Computed values

- Sc₂Ir₅P₂ [P4/mmm], neutral V_{Ir} (12-fold site), 36-atom cell, from the pure elements: GGA-PBEsol defect formation energy 2.09 eV
- Mg₂SeI₂ [P3̄m1], freestanding sheet, 1 layer: optB86b-vdW conduction band minimum below the vacuum level 3.62 eV